First-principles data

* TiNbO4 (100) surface (I-4m2), 7.9 Å thick film: DFT (PBE) maximum atom-resolved spin moment 0.000 Bohr magnetons
* perovskite potassium nickel trifluoride (Pm-3m): DFT (LDA) maximum atom-resolved spin moment 1.725 Bohr magnetons; vs experiment: ordered moment 2.2 μB (cubic, for Ni, 4.2 K)
* SiGe3N4O2 (P1), neutral missing nitrogen atom (v_N) (site 1 of 4), 30-site supercell: DFT (r2SCAN) maximum atom-resolved spin moment 0.274 Bohr magnetons
* KLaFeTaO6 (P4mm): HSE03 (remark: not the ground state) maximum atom-resolved spin moment 4.021 Bohr magnetons
* HfSi2N4 (Pm), neutral missing nitrogen atom (v_N) (site 2 of 8), 28-site supercell: rSCAN maximum atom-resolved spin moment 0.164 Bohr magnetons
* MoCoSi (F-43m), (110) surface, 9.8 Å film: DFT (r2SCAN) maximum atom-resolved spin moment 0.258 Bohr magnetons
* ilmenite nickel titanate (0001) surface (R-3), 13.6 Å thick film: DFT (LDA) maximum atom-resolved spin moment 1.374 Bohr magnetons
* CoO8I2 (R-3), freestanding sheet, layer number N = 1: rev-vdW-DF2 maximum atom-resolved spin moment 0.076 Bohr magnetons